First-principles data

antiparallel bilayer SnSe2 with AbC AcB stacking, at 4 GPa vertical pressure, sites listed from the bottom up, capitals for anions; HSE06 on r²SCAN+rVV10 geometries (remark: not checked against measurements); calculated band gap: 1.28 eV